With DFT (r2SCAN), we obtain for interstitial H next to interstitial O in monoclinic ZrO2 (P21/c) (charge +1, at a 3-fold site of O, C1 symmetry, atom: the defect's H, with 1 O and 1 Zr as neighbours) a bond angle O-H-Zr of 67 degrees, a distance H···O (to the nearest acceptor that the O-H faces) of 1.91 Å, a distance O···O (to the nearest acceptor that the O-H faces) of 2.56 Å and an angle O-H···O (to the nearest acceptor that the O-H faces) of 121 degrees.